Simulation summary

formula	space group	case	theory	remark	result
Zn2Ca2Sr	I4/mmm	(100) slab, d_slab = 4.9 Å	r²SCAN	-	density of electronic states g(E) within roughly 0.2 eV on either side of the Fermi level 0.688 states/eV per atom
MgGa5	C2/m	(100) surface, 9.1 Å film	GGA-PBEsol	doubtful	density of electronic states g(E) within roughly 0.2 eV on either side of the Fermi level 0.306 states/eV per atom
MoTaN2	P-6m2	(11-20) slab, d_slab = 4.3 Å	r2SCAN+SOC	-	density of electronic states g(E) within roughly 0.2 eV on either side of the Fermi level 0.520 states/eV per atom
Hf4SiP	P4/mcc	(101) slab, d_slab = 8.1 Å	r²SCAN	-	density of electronic states g(E) within roughly 0.2 eV on either side of the Fermi level 0.615 states/eV per atom
BiSnGa	-	thin (110)-oriented layer, ca. 12 Å thick, outermost gallium exchanged for indium	r²SCAN	-	density of electronic states g(E) within roughly 0.2 eV on either side of the Fermi level 0.574 states/eV per atom
CuRu4Nb3	I4/mmm	-	GGA-PBEsol	-	density of electronic states g(E) within roughly 0.2 eV on either side of the Fermi level 0.345 states/eV per atom; shear modulus (VRH average) 100.5 GPa; E_VRH 266.1 GPa; C11 406.5 GPa; C12 164.2 GPa; C13 188.6 GPa
Ag2RuSc3	-	thin (110)-oriented layer, slab thickness of about 9 Å, indexed in the ordered cell, Ag atoms nearest the surface replaced with Mg	HSE	-	density of electronic states g(E) within roughly 0.2 eV on either side of the Fermi level 0.763 states/eV per atom
Ni4S	P-42_1c	-	GGA-PBEsol	-	density of electronic states g(E) within roughly 0.2 eV on either side of the Fermi level 0.819 states/eV per atom; shear modulus (VRH average) 71.53 GPa; E_VRH 192.2 GPa; C11 303.1 GPa; C12 147.4 GPa; C13 162.6 GPa
CuAu4Pd3	C2/m	(010) slab, d_slab = 4.0 Å	LDA	-	density of electronic states g(E) within roughly 0.2 eV on either side of the Fermi level 0.686 states/eV per atom
TiHfSiGe	P2_1/m	(010) slab, d_slab = 5.5 Å	r²SCAN	-	density of electronic states g(E) within roughly 0.2 eV on either side of the Fermi level 0.331 states/eV per atom
SrBa	I4_1/amd	(001) slab, d_slab = 9.6 Å	GGA-PBEsol	-	density of electronic states g(E) within roughly 0.2 eV on either side of the Fermi level 1.422 states/eV per atom
CuYBC	P4/nmm	(100) slab, d_slab = 8.9 Å	GGA-PBEsol	-	density of electronic states g(E) within roughly 0.2 eV on either side of the Fermi level 0.349 states/eV per atom
Rh4Ir	R-3m	-	r²SCAN	-	density of electronic states g(E) within roughly 0.2 eV on either side of the Fermi level 1.189 states/eV per atom
CaRhGeSi2	I4mm	(100) surface, 4.2 Å film	GGA-PBEsol	doubtful	density of electronic states g(E) within roughly 0.2 eV on either side of the Fermi level 0.560 states/eV per atom
Sb4SeTe5	Imm2	(100) slab, d_slab = 4.3 Å	SCAN+rVV10	doubtful	density of electronic states g(E) within roughly 0.2 eV on either side of the Fermi level 0.356 states/eV per atom
Co3Ge2	R-3m	(10-11) surface, 8.3 Å film	GGA-PBEsol	-	density of electronic states g(E) within roughly 0.2 eV on either side of the Fermi level 1.238 states/eV per atom; near-EF spin polarization -43.59 %; highest spin moment of any atom 1.225 Bohr magnetons